When the band of the antisymmetric Ge-H stretch of GeH3 bonded to Sn (2 modes per cell) at the reacting site after the step Ge2H6(g) → GeH3* + GeH3* (at the two atoms of one dimer (bare Si and bare Sn)) on Si(001)-(2×1):H surface (termination intact outside the sites involved) (simulation cell of 2.4 nm²) is calculated with DFT-PBEsol (remark: the product may have lower forms), the d_avg of the bonds involved in the stretching mode is 1.535 Å.
When the transition state of the gas-phase protolysis GeCl2(OH)2 + H2O → GeCl(OH)3 + HCl (singlet path) is calculated with ωB97X-D3(BJ), the magnitude of the imaginary wavenumber is 116 1/cm and the net Hirshfeld charge on the first reactant moiety is -0.22 e.
We ran r2SCAN+rVV10 on the band of the Ti-Cl stretch of Cl bonded to Mo and Ti (one mode per cell) at the reacting site before the step TiCl3* → TiCl2* + Cl* (earlier: TiCl4 dissociates at its bond to Cl) on clean Mo(110) (simulation cell of 1.1 nm²) (remark: not checked against measurements) and found that its out-of-plane IR intensity per cell is 2.9 km/mol.
When an In atom (bonded to 6 O; 3.85 Å from the defect) at an O vacancy (charge +2; the missing O was bonded to 4 In; nearest metals In at 2.3 Å, In at 2.4 Å, In at 2.6 Å, In at 2.7 Å and Ga at 3.3 Å) in amorphous In-Ga-Zn oxide (In:Ga:Zn = 3:2:1) is calculated with LAK on r2SCAN geometries (remark: such values missed their lab check, which had only other elements; a learned potential made the glass; the structure isn't a minimum in HSE06), the ¹¹⁵In quadrupole coupling C_Q (eQV_zz/h) is -306 MHz.